We ran HSE06 hybrid DFT on Bi substituting for S in free-standing monolayer 1T-SnS<sub>2</sub> (remark: such sites, shapes and spins missed their lab check) and found that its Bader charge of the Bi atom (charge -1) is 0.06 e.